Calculated properties

Compound	Symmetry	System	Theory	Remark	Result
Tl22Cu8ScMoBr48	P-1, no. 2	-	r2SCAN+U+rVV10	the magnetic order is undecided	largest atomic magnetic moment 2.32 Bohr magnetons; magnetic polarization J 0.02 T; energy of the lowest non-ferromagnetic order relative to the ferromagnetic state 0.0 meV per magnetic atom
BeInAl2AsSe4	P1, no. 1	-	DFT-r2SCAN	-	incompressibility 45 GPa
Ti16Ru15Sb (10-11) surface	R3m, no. 160	-	DFT-r2SCAN	-	surface energy γ 2.53 J/m²
TaCr2	Fd-3m	(311) surface, no spin	DFT-r2SCAN	-	electron work function 4.29 eV